monoclinic HfO2 (space group P21/c), Si on Hf's site next to W on Hf's site, net spin 1 μB at charge +3 and 0 μB at charge +2 by HISS (remark: the same atoms are lower as another defect; the host also self-traps holes; such barriers missed their lab check, and real ones can be far lower) -> classical capture barrier from the configuration-coordinate curves (hole capture at charge +2) 0.11 eV, Marcus capture barrier (hole capture at charge +2) 0.11 eV